First-principles data

HSE06 hybrid DFT gives a configurationally random alloy of AlNb0.65Ta0.35O4 in C2/m, no. 12 a theoretical band gap with spin-orbit coupling of 5.22 eV, a theoretical least direct gap of 5.50 eV and a theoretical gap bowing of 0.59 eV.
HSE06 hybrid DFT gives interstitial H in O1-NiO2 in P-3m1 a transition level above valence band (+1/0) of 1.24 eV and a transition level below conduction band (+1/0) of 1.24 eV.
r2SCAN+rVV10 predicts that the (112) face of HgZnTe2 in P-4m2, no. 115 (outermost layer Te, subsurface HgZn, from the bulk band edges) has an ionization potential of 5.09 eV.
r2SCAN meta-GGA predicts that a neutral missing Y atom in Y6Zn23 in Fm-3m, no. 225 (yttrium-rich environment) has a unrelaxed formation energy of 3.08 eV.
DD-RSH-CAM gives interstitial Cl in anatase TiO2 an emission width at 300 K (hole capture at charge -1) of 0.77 eV.
r2SCAN with HSE06 band edges gives a Nb-on-Lu antisite defect in LuNbO4 in P2/c, no. 13 a transition level above valence band (+2/+1) of 3.05 eV, a transition level below conduction band (+2/+1) of 1.93 eV, a transition level above valence band (+1/0) of 4.07 eV, a transition level below conduction band (+1/0) of 0.90 eV, a transition level above valence band (0/-1) of 4.41 eV and a transition level below conduction band (0/-1) of 0.56 eV.
r2SCAN+rVV10 with HSE06 band edges gives an O-for-Se substitution in Hg2P2Se6 in C2/c, no. 15 (Wyckoff position 8f (0.21, 0.11, 0.16)) a transition level above valence band (0/-2) of 1.73 eV and a transition level below conduction band (0/-2) of 0.16 eV.
HSE06 hybrid DFT gives the (101) face of CuAlTeSe in I2_12_12_1, no. 24 (outermost layer Se, subsurface Al, from the bulk band edges) an ionization potential of 5.86 eV.
r2SCAN meta-GGA predicts that the (101) face of alpha-BaAl2Ge2 (outermost layer Ge, subsurface Al (out of BaAl) and BaAl) has a work function of 4.38 eV.
r2SCAN with HSE06 band edges predicts that a La-for-Ca substitution in Sr2CaWO6 in I4/m, no. 87 (remark: further charges may be stable; The perfect crystal gains by a distortion that a defect or a carrier set off in another calculation, so it is probably unstable at 0 K, and these numbers are for the undistorted form) has a transition level above valence band (+2/+1) of 1.31 eV, a transition level below conduction band (+2/+1) of 3.22 eV, a transition level above valence band (+1/0) of 3.58 eV and a transition level below conduction band (+1/0) of 0.95 eV.
r2SCAN with HSE06 band edges predicts that interstitial Pd in Ca2PdO4 in Pbam has a zero phonon line (hole capture at charge 0) of 1.47 eV, a relaxation energy (hole capture at charge 0) of 0.31 eV, a mean phonon energy (hole capture at charge 0) of 51 meV, a lower bound on the Huang Rhys factor (hole capture at charge 0) of 6.0, a classical barrier to nonradiative capture (hole capture at charge 0) of 1.09 eV and an emission peak if radiative (hole capture at charge 0) of 1.16 eV.
r2SCAN meta-GGA gives the (011) face of BaP10 in Cmc2_1, no. 36 (outermost layer 2 P, subsurface 2 P and Ba) a work function of 4.47 eV.
HSE06 hybrid DFT gives Ge on Si's site next to interstitial Li in diamond cubic Si in Fd-3m a binding energy (positive if they attract) (Fermi level at the valence band's top) of 0.02 eV, a binding energy (positive if they attract) (Fermi level at mid-gap) of 0.02 eV, a binding energy (positive if they attract) (Fermi level at the conduction band's bottom) of 0.02 eV and a binding energy (positive if they attract) (between neutral defects) of 0.02 eV.
r2SCAN+rVV10 gives SnAsSe3 in P63mc a states at Fermi level with spin-orbit coupling of 0.51 per eV per atom.
r2SCAN meta-GGA predicts that the (10-14) surface of 15R-ZnS in R3m (ending in Zn over Zn and S, from the bulk band edges) has an electron affinity of 3.04 eV. Experimentally, ZnS (zincblende, F-43m) has an electron affinity of 3.9 eV.
r2SCAN meta-GGA gives the (021) face of Sr4Ca3Sn3N2 in Cmmm, no. 65 (outermost layer a half layer of Sn, subsurface Sr) a tensile surface stress averaged over directions of 0.9 N/m.